Computed values

At the r²SCAN+rVV10 level, polar orthorhombic ZrO2 (space group 29) with a cation-site Ge fraction of 6.25% ((111) thin film, in-plane biaxial strain +2%, one Zr30Ge2O64 quasirandom supercell, homogeneous ferroelectric switching along the Pbcm path in which O²⁻ penetrates the cation planes) (remark: the polar phase is strongly distorted) shows a mean anion shift relative to the cation sublattice of 0.883 Å and an effective charge per anion over the polarization reversal path of -2.03 e.
According to RPBE//rev-vdW-DF2, the surface reaction AlH3Cl_ads → AlH3_ads + Cl_ads on single-crystal Cu(111) has an energy barrier for the surface reaction from the adsorbed initial state of 0.83 eV.
According to LAK on r²SCAN geometries, an In atom (bonded to 4 O; to 5 O without the defect; 2.57 Å from the defect) at an O vacancy (charge 0; the missing O was bonded to 4 In; nearest metals In at 2.1 Å, In at 2.2 Å, In at 2.6 Å, In at 2.7 Å and Zn at 3.3 Å) in amorphous oxide of In and Zn in the atomic ratio 5:1 (remark: such values missed their lab check, which had only other elements; a learned potential made the glass; the structure isn't a minimum in HSE06) has a nuclear quadrupole interaction constant C_Q(¹¹⁵In) of 348 MHz.
At the rev-vdW-DF2 level, the reaction ring-C6* → chain-C6* on Ni/Si-terminated NiSi(111) (chain-C6: a chain of bare carbon atoms, ring-C6: a ring of bare carbon atoms) (remark: this method missed its lab check; the surface itself rearranges) shows an energy barrier for the surface reaction from the adsorbed initial state of 2.18 eV.